1. VNiGa [F-43m]: DFT-r2SCAN atomic volume 14.0 Å³/atom
2. CsH<sub>2</sub>PO<sub>4</sub> [No. 43]: DD-r²SCANH with spin-orbit coupling DD-r2SCANH minimum direct gap minus fundamental gap 0.00 eV
3. indium bromide InBr [No. 198]: HSE06+D3 net magnetic moment μ 0.00 Bohr magnetons per atom
4. Ca<sub>3</sub>MgPd<sub>2</sub>Cd<sub>4</sub> intermetallic [No. 127]: DFT-PBEsol net magnetic moment μ 0.00 Bohr magnetons per atom
5. Hg2WO4 [C2/c]: r²SCAN+rVV10 calculated direct gap E<sub>g</sub>^dir 2.78 eV
6. molybdenum telluride MoTe<sub>2</sub> [No. 160]: derived from a calculation of effective masses (r²SCAN on HSE06+D3's structure, without spin-orbit coupling) avg. in-plane m<sub>h</sub>* from r2SCAN 1.02 mₑ
7. SrLa<sub>2</sub>Sn intermetallic [No. 123]: DFT-r2SCAN largest atomic magnetic moment 0.40 Bohr magnetons, saturation magnetization 0.12 T, magnitude of the spin polarization at the Fermi level 27 %, energetic preference for ferromagnetism over the lowest-lying alternative ordering 5 meV per magnetic atom
8. Pa<sub>2</sub>C<sub>2</sub>S [No. 164]: DFT-r2SCAN net magnetic moment μ 0.00 Bohr magnetons per atom
9. beta1-NiZn: DFT-r2SCAN r2SCAN electron-phonon resistivity at 300 K in the lowest-resistivity direction 2.55 μΩ-cm, resistivity anisotropy ρ<sub>max</sub>/ρ<sub>min</sub> (r2SCAN) 1.95, resistivity due to phonon scattering at 77 K, calculated with Ziman's formula 0.59 μΩ-cm, phonon-limited temperature coefficient of resistivity α (r2SCAN, 300 K) 0.36 % per K, Drude relaxation time at 300 K (r2SCAN) 31.0 fs, plasma energy ħω_p (r2SCAN) 6.47 eV
10. RhPdBe2 [Fm-3m]: DFT-r2SCAN density 8.73 g cm⁻³, energy relative to competing phases 14 meV per atom, density of states at the Fermi energy 0.23 per eV per atom
11. ordered Sr<sub>0.5</sub>Ca<sub>0.5</sub>As [No. 189]: a fit to the RPA's screening (on r²SCAN's bands) screening wave vector 1.18 Å⁻¹
12. WMo<sub>3</sub>Te<sub>6</sub>Se<sub>2</sub> [No. 187]: r²SCAN+D4 electron effective mass m* 0.46 mₑ
13. thallium mercury iodide Tl<sub>2</sub>HgI<sub>4</sub> [No. 121]: at 0 K, r²SCAN largest component of the clamped Pockels tensor 13.89 pm/V, largest product of refractive index cubed and clamped Pockels coefficient 173.1 pm/V, largest clamped electro-optic figure of merit n³r/ε with ε along the field 5.94 pm/V
14. strontium yttrium copper selenide SrYCuSe<sub>3</sub> [No. 63]: DFT-r2SCAN atomic volume 24.5 Å³/atom
15. thallium bismuth telluride TlBiTe<sub>2</sub> [No. 166]: vdW-DF-cx atomic volume 34.2 Å³/atom
16. SnClF [Pnma]: r²SCAN with independent particles and HSE06's gap, at long wavelengths static birefringence Δn (IPA) 0.095, index of refraction n(λ → ∞) at the independent-particle level 1.94
17. Hg<sub>3</sub>ZrTe<sub>2</sub>Br<sub>6</sub> [No. 164]: r²SCAN+rVV10 calculated band gap E<sub>g</sub> 2.50 eV
18. 1T-ZrS<sub>2</sub>: r²SCAN+D4 atomic volume 23.2 Å³/atom
19. Ge<sub>2</sub>(BO<sub>3</sub>)I [No. 150]: r²SCAN+rVV10 atomic volume 17.9 Å³/atom
20. scandium titanium ruthenium boride ScTiRuB<sub>2</sub> [No. 26]: DFT-r2SCAN r2SCAN electron-phonon resistivity at 300 K in the lowest-resistivity direction 8.13 μΩ-cm, resistivity anisotropy ρ<sub>max</sub>/ρ<sub>min</sub> (r2SCAN) 8.46, phonon contribution to the resistivity at 77 K (Ziman formula, r2SCAN meta-GGA) 1.20 μΩ-cm, phonon-limited temperature coefficient of resistivity α (r2SCAN, 300 K) 0.453 % per K, Drude relaxation time at 300 K (r2SCAN) 20.2 fs, plasma energy ħω_p (r2SCAN) 3.55 eV
21. calcium copper beryllium arsenide Ca<sub>2</sub>CuBe<sub>2</sub>As<sub>3</sub> [No. 156]: r²SCAN+rVV10 density 4.32 g cm⁻³, energy relative to competing phases 42 meV per atom, E<sub>coh</sub> per atom 3.98 eV atom⁻¹, density of states at the Fermi energy 0.06 per eV per atom
22. Lu<sub>2</sub>PS [No. 166]: DFT-r2SCAN net magnetic moment μ 0.00 Bohr magnetons per atom
23. NaSb<sub>3</sub>O<sub>4</sub>Cl<sub>2</sub> [No. 38]: r²SCAN+rVV10 density 5.21 g cm⁻³, energy relative to competing phases 11 meV per atom, E<sub>coh</sub> per atom 3.91 eV atom⁻¹
24. Li2TaVO6 [R3], wavelength: 1064: at 1064 nm, r²SCAN carried to HSE06's gap by Miller's rule maximum phase-matched d<sub>eff</sub> at 1064 nm 7.27 pm/V, NLO FOM d²/n³ (phase-matched, 1064 nm) 4.87 pm²/V², powder d<sub>eff</sub> (λ = 1064 nm) 12.34 pm/V, largest second-harmonic d coefficient for all-parallel polarisations at a fundamental wavelength of 1064 nm 20.34 pm/V
25. lithium gallium hydride LiGaH<sub>4</sub> [No. 121]: DFT-PBEsol atomic volume 9.8 Å³/atom
26. SrCaNb2O6 [Pmn21]: DFT-r2SCAN density 5.37 g cm⁻³, energy relative to competing phases 57 meV per atom, E<sub>coh</sub> per atom 6.44 eV atom⁻¹, density of states at the Fermi energy 0.31 per eV per atom
27. Ge<sub>7</sub>SiAs<sub>8</sub>Se<sub>8</sub> [No. 43], gap: HSE06, wavelength: 589, thickness: 500: r²SCAN+rVV10 with independent particles and HSE06's gap, at 589 nm refractive index at 589 nm (for photon energies below the direct gap) 3.36, birefringence Δn at 589 nm for a photon energy below the direct gap 0.135
28. LiSb<sub>3</sub>O<sub>8</sub> [No. 14]: DFT-r2SCAN density 6.11 g cm⁻³, energy relative to competing phases -58 meV per atom, E<sub>coh</sub> per atom 4.32 eV atom⁻¹
29. cubic Laves phase ScAl<sub>2</sub>: DFT-r2SCAN highest Γ-point phonon frequency without LO–TO splitting 475 cm⁻¹, minimum optical vibrational frequency 176 cm⁻¹, RMS phonon frequency 249 cm⁻¹
30. Sb<sub>2</sub>S<sub>3</sub> [No. 11]: DFT-PBEsol (remark: without LO-TO splitting) highest phonon wavenumber at q = 0 (without LO–TO splitting) 315 cm⁻¹
31. WP [P-6m2]: phonons alone in PBEsol, at 300 K electron mean free path λ (300 K) 10.9 nm
32. ThIrB [P213]: DFT-r2SCAN atomic volume 17.7 Å³/atom